When a (010) slab of Mn5Ga6 in Immm (9.2 Å film) is calculated with HSE, the electron work function is 4.08 eV.
When the (11-20) surface of ScRu2CoGa4 in R-3m (8.5 Å film) is calculated with HSE, the electron work function is 4.48 eV.